Q: What does PBEsol give for the (11-20) surface of FeCo in P-6m2, #187 (8.7 Å slab)?
A: The density of states within about 0.2 eV of the Fermi level is 0.959 states/eV per atom and the largest spin moment on one atom is 2.898 μB.

Task: estimate the PBEsol result for the (0001) surface of D019 Fe3Ga in P63/mmc (6.2 Å film).
Answer: density of states within about 0.2 eV of the Fermi level 1.048 states/eV per atom, spin polarisation near the Fermi level -38.72 % and largest spin moment on one atom 2.359 μB

Task: estimate the PBE+D3(BJ) result for Al4Sr in I4/mmm, #139.
Answer: density of states within about 0.2 eV of the Fermi level 0.237 states/eV per atom

Q: What does PBEsol give for a (110) film of AuGaAl (about 11 Å thick, with In for the outermost Al)?
A: The density of states within about 0.2 eV of the Fermi level is 0.330 states/eV per atom.

Q: What does PBEsol give for full-Heusler Ru2AlTi?
A: The density of states within about 0.2 eV of the Fermi level is 0.879 states/eV per atom and the mean Fermi velocity is 3.371 10⁵ m/s.

Task: estimate the r2SCAN result for the (010) surface of TiAl (titanium monoaluminide) in C2/m, #12 (13.2 Å slab).
Answer: density of states within about 0.2 eV of the Fermi level 0.647 states/eV per atom

Q: What does LDA give for a thin (110)-oriented layer of CdO (cadmium(II) oxide) (about 14 Å thick, with nickel in place of the outermost cadmium)?
A: The density of states within about 0.2 eV of the Fermi level is 0.340 states/eV per atom, the spin polarisation near the Fermi level is 4.48 % and the largest spin moment on one atom is 0.380 μB.

Q: What does vdW-DF give for Pb3C2Ge in P3m1, #156?
A: The density of states within about 0.2 eV of the Fermi level is 0.235 states/eV per atom.

Task: estimate the r2SCAN result for a two-dimensional (2D) nanosheet of 1T-PtSSe (layer count 3) (remark: doubtful).
Answer: density of states within about 0.2 eV of the Fermi level 0.117 states/eV per atom

Task: estimate the LDA result for Zr3CN2 in P-3m1.
Answer: density of states within about 0.2 eV of the Fermi level 0.300 states/eV per atom

Q: What does PBE give for the (100) surface of Cu2NiSn in Pmn21 (8.5 Å film)?
A: The density of states within about 0.2 eV of the Fermi level is 0.482 states/eV per atom.

Task: estimate the PBEsol result for the (11-20) surface of EuGe2-type calcium disilicide (5.8 Å slab).
Answer: density of states within about 0.2 eV of the Fermi level 0.483 states/eV per atom

Q: What does r2SCAN+D3(BJ) give for SnAg3 in Pmmn, #59?
A: The density of states within about 0.2 eV of the Fermi level is 0.254 states/eV per atom.

Q: What does LDA give for the (010) surface of CuAuTe in Cmcm (17.7 Å film)?
A: The density of states within about 0.2 eV of the Fermi level is 0.226 states/eV per atom.

Q: What does WC give for the (0001) surface of CdAg3 in P63/mmc, #194 (9.5 Å slab)?
A: The density of states within about 0.2 eV of the Fermi level is 0.440 states/eV per atom.

Q: What does BLYP give for the (110) surface of Sn in Fm-3m (5.1 Å film)?
A: The density of states within about 0.2 eV of the Fermi level is 0.695 states/eV per atom.